Computed values

At the r2SCAN+rVV10 level, polar o-Hf0.5Zr0.5O2 co-doped with cation-site Ga (3.12%) and anion-site F (1.56%) (at zero stress, single quasirandom Zr16Hf15GaO63F supercell without domain walls, tensor axes: 1 long axis, 3 along P (P = 0 in fluorite)) (remark: not checked against measurements) shows an e33 of -1.56 C/m2, an e31 of -1.84 C/m2, an e32 of -1.69 C/m2, an e15 of -0.33 C/m2 and an e24 of 0.68 C/m2.

According to DFT (LDA), polar o-Hf0.5Zr0.5O2 co-doped with cation-site La (6.25%) and anion-site H (3.12%) (at zero stress, single quasirandom Hf15Zr15La2O62H2 supercell without domain walls, tensor axes: 1 long axis, 3 along P (P = 0 in fluorite)) (remark: not checked against measurements) has an e33 of -1.66 C/m2, an e31 of -1.23 C/m2, an e32 of -1.48 C/m2, an e15 of -0.16 C/m2 and an e24 of 0.65 C/m2.